DFT results

We ran harmonic transition-state theory on RPBE//rev-vdW-DF2 on the reaction Ru(C2H5)Cp(CO)2* → Ru(CH3CH)Cp(CO)2* + H* on Ru(0001) precovered with 10.1 O per nm² (slab area 1.59 × 10⁻¹⁴ cm² per cell) (remark: the barrier may be too high, as the path starts above the reactants' lowest state; may be too fast, as any rise to the separated fragments isn't counted) and found that its log10(s_r) at 300 °C, with s_r the reactive sticking coefficient without blocking by the layer is -33.8.
When the reaction O(surface) + 2 HCl(g) → 2 Cl(surface) + H2O(g) on originally bare (0001) face of alpha-Al₂O₃ with 7.3 oxygen atoms removed per square nanometer and 2 Cl put in place of each (periodic surface cell, 1.37 nm² in area) is calculated with RPBE//r2SCAN+rVV10 (remark: not checked against measurements; a rebuilt layer, which a real surface needn't reach), the integral reaction energy at this coverage, averaged from zero coverage is -0.28 eV and the average ΔE of reaction over the coverage range from 5.1 per nm² to the present coverage is 0.69 eV.
We ran r2SCAN-D4/SMD//B3LYP-D4 with no outer waters and a literature proton hydration energy on the deprotonation of [TaO(OH)₃(H₂O)₂] to [TaO(OH)₄(H₂O)]⁻ and H⁺ in aqueous solution (remark: the same calculation in ωB97M-V/SMD missed its lab check; the method's mean absolute error on like measurements is 4.0 log units) and found that its pKa (25 °C) is 6.2.
When an O atom (bonded to 3 Zn; 3.56 Å from the defect) at interstitial H (charge -1; as H on metal; nearest metals Zn at 1.7 Å, Zn at 1.7 Å, Zn at 2.9 Å, Ga at 3.0 Å and Zn at 3.3 Å) in In-Ga-Zn oxide (amorphous, 1:3:6 metal atomic ratio) is calculated with LAK on r2SCAN geometries (remark: such values missed their lab check; a learned potential made the glass; usually not the lowest form at this charge; includes a lasting rearrangement of the glass; the sign means little, as η is near 1), the NQCC C_Q for ¹⁷O is 4.05 MHz.
When an O atom (bonded to 1 In and 2 Ga; to 2 In and 2 Ga without the defect; 3.51 Å from the defect) at interstitial H (charge -1; as H on metal; nearest metals Ga at 1.7 Å, Ga at 2.2 Å, In at 2.3 Å, In at 2.9 Å and Ga at 3.1 Å) in non-crystalline In-Ga oxide of metal composition In:Ga = 1:1 is calculated with DFT-r2SCAN (remark: not checked against measurements; a learned potential made the glass; usually not the lowest form at this charge; includes a lasting rearrangement of the glass; without the cell's charged background, about 0.2 eV higher per unit of positive charge; with the core hole its sign may differ), the O 1s binding energy shift in the initial-state approximation, relative to the O mean in the pristine film is -0.22 eV and the initial-state ΔBE(O 1s) vs. the same atom without the defect is -0.15 eV.
We ran scalar-relativistic MP2 on a two-atom system of uncharged V and Lu in free space (ΔE = E_pair − ΣE_atom, lowest electronic state identified) (remark: not checked against measurements) and found that its interatomic potential at 0.8 Å is 347.6 eV, its interatomic potential at 0.9 Å is 198.7 eV, its interatomic potential at 1 Å is 116.4 eV, its interatomic potential at 1.1 Å is 69.36 eV, its interatomic potential at 2 Å is -0.439 eV and its interatomic potential at 2.2 Å is -0.696 eV.
We ran DFT-PBEsol on TaN (P6̄m2) (WC structure, under uniaxial tensile stress along [101̄1]) (remark: the same calculation in r2SCAN missed its lab check) and found that its ideal tensile strength σ_ideal at the first Cauchy stress maximum is 38.6 GPa.
When CF₃COOH adsorbed on the hydroxylated monoclinic HfO₂ (1̄11) surface (2.3 terminal OH/nm² and 2.3 bridging OH/nm²) (non-dissociative adsorption, θ = 0.76 nm⁻²) is calculated with r2SCAN+rVV10 (remark: at best metastable, as a reacted form is lower in r2SCAN+rVV10; a bond of the surface opens), the shortest bond from adsorbate O to surface Hf is 2.07 Å, the shortest bond from adsorbate C to surface O is 1.42 Å, the d_min(H···O) of O-H···O hydrogen bonds, adsorbate H to acceptor is 1.64 Å, the largest-magnitude change in C-O bond length on adsorption (signed) is 0.126 Å, the largest-magnitude change in O-H bond length on adsorption (signed) is 0.041 Å and the largest-magnitude change in C-F bond length on adsorption (signed) is 0.009 Å.